Task: estimate the r2SCAN+U result for Mg2MnO4 (Cmmm).
Answer: net magnetic moment μ 0.00 Bohr magnetons per atom

Task: estimate the r2SCAN with spin–orbit coupling result for p-type carriers in anti-Ruddlesden-Popper Ba4Sb2O (remark: The undoped crystal's own electrons and holes change the coefficient by 10 μV/K or more up to 10¹⁸ per cm³ at 900 K, and the second set's often at heavier doping and lower temperature too. Those values hang on the gap, and on giving electrons and holes the same relaxation time. r2SCAN usually makes a gap too narrow. HSE06 gives these bands a gap of 0.95 eV).
Answer: Seebeck coefficient at 900 K and a carrier concentration of 1e+18 cm⁻³ 381 μV K⁻¹, Seebeck coefficient at 900 K and a carrier concentration of 1e+19 cm⁻³ 375 μV K⁻¹, Seebeck coefficient at 900 K and a carrier concentration of 1e+20 cm⁻³ 198 μV K⁻¹ and Seebeck coefficient at 900 K and a carrier concentration of 1e+21 cm⁻³ 92 μV K⁻¹

Q: What does r2SCAN give for Ta3Al2C (P4132) (at 600 K)?
A: The 100 × F_cubic/F_harmonic at classical thermal displacements is 16, the % of heat-carrying phonon scattering from 4ph processes is 4 and the off-diagonal contribution to lattice thermal conductivity in percent is 3.

Task: estimate the r2SCAN result for NbVO5 (Pnma) (remark: has imaginary modes; without LO-TO splitting).
Answer: ω_max(Γ) 1046 cm⁻¹

Q: What does r2SCAN+U give for MgNiO2 (R-3m, no. 166) (evaluated at temperature T = 300 K)?
A: The lattice contribution to the thermal conductivity is 25 W m-1 K-1, the lattice thermal conductivity κ_l in the absence of isotopic disorder is 27 W m-1 K-1, the phonon thermal conductivity κ_ph in grains of size 100 nm is 15 W m-1 K-1, the thermal diffusivity α (lattice only) is 7.2 mm²/s, the heat capacity at constant volume (C_v) is 3.47 MJ/(m³ K) and the heat-capacity-weighted anharmonic phonon linewidth as a percentage of frequency is 1.1.

Q: What does HSE06 give for BaAl2Se4 (Cccm, no. 66)?
A: The electronic part of the relative permittivity (ε_el) is 4.74, the real part of the refractive index is 2.18, the linear birefringence is 0.123, the reflectance R (hν < E_g) is 0.137 and the electronic dipole polarizability is 26.5 Å³ per formula unit.

Task: estimate the r2SCAN result for AgBi2SbO6 (R3, no. 146).
Answer: ordinary index of refraction n_o (E ⊥ c) 2.376 and refractive index for polarisation parallel to the c-axis 2.291

Q: What does HSE06 give for HgZnS2 (Pmn21, no. 31)?
A: The electronic part of the relative permittivity (ε_el) is 6.32, the real part of the refractive index is 2.51, the linear birefringence is 0.065, the reflectance R (hν < E_g) is 0.186 and the electronic dipole polarizability is 13.7 Å³ per formula unit.

Q: What does r2SCAN give for In4Sn3O12 (P1, no. 1) (remark: signs depend on the cell's orientation)?
A: The nonlinear optical coefficient d22 is 0.12 pm/V, the nonlinear optical coefficient d32 is 0.09 pm/V, the nonlinear optical coefficient d23 is -0.03 pm/V and the nonlinear optical coefficient d31 is -0.01 pm/V.

Q: What does HSE06 with spin–orbit coupling give for p-type carriers in Bi2S3 (R-3m, no. 166)?
A: The Seebeck coefficient at 600 K and a carrier concentration of 1e+18 cm⁻³ is 632 μV K⁻¹, the Seebeck coefficient at 600 K and a carrier concentration of 1e+19 cm⁻³ is 458 μV K⁻¹, the Seebeck coefficient at 600 K and a carrier concentration of 1e+20 cm⁻³ is 281 μV K⁻¹ and the Seebeck coefficient at 600 K and a carrier concentration of 1e+21 cm⁻³ is 128 μV K⁻¹.

Task: estimate the HSE06 with spin–orbit coupling result for Zr2Pt2InSb (I-42d).
Answer: intrinsic carrier conc. (T = 600 K) 2.1e+15 per cm³ and intrinsic carrier conc. (T = 900 K) 1.8e+17 per cm³

Task: estimate the r2SCAN+U and HSE06 result for CuCoP2O7 (P1, no. 1) (remark: signs depend on the cell's orientation).
Answer: piezoelectric constant e21 0.08 C m⁻², piezoelectric constant e22 0.20 C m⁻², piezoelectric constant e23 -0.08 C m⁻², piezoelectric constant e24 -0.12 C m⁻², piezoelectric constant e25 0.19 C m⁻² and piezoelectric constant e26 -0.13 C m⁻²

Task: estimate the r2SCAN result for Lu4Zr3O12 (P1, no. 1).
Answer: average total dielectric constant (electronic + ionic) 22.1, average polar phonon energy 70 meV and mean energy of the phonon modes ⟨E_ph⟩ 42 meV

Q: What does HSE06 with spin–orbit coupling give for holes in CuGaTeSe (I212121)?
A: The peak τ-scaled power factor σS²/τ at 300 K under the constraint abs(S) ≥ 100 μV K⁻¹ is 5.3 ×10¹⁰ W/(m K² s) and the peak τ-scaled power factor σS²/τ at 600 K under the constraint abs(S) ≥ 100 μV K⁻¹ is 21 ×10¹⁰ W/(m K² s).

Task: estimate the r2SCAN result for Lu2GeO5 (P21/c, no. 14).
Answer: highest polar longitudinal optical phonon frequency 858 cm⁻¹

Q: What does r2SCAN with spin–orbit coupling give for p-type carriers in CaGa2As2O7 (R32, no. 155)?
A: The Seebeck coefficient at 300 K and a carrier concentration of 1e+18 cm⁻³ is 764 μV K⁻¹, the Seebeck coefficient at 300 K and a carrier concentration of 1e+19 cm⁻³ is 566 μV K⁻¹, the Seebeck coefficient at 300 K and a carrier concentration of 1e+20 cm⁻³ is 369 μV K⁻¹ and the Seebeck coefficient at 300 K and a carrier concentration of 1e+21 cm⁻³ is 177 μV K⁻¹.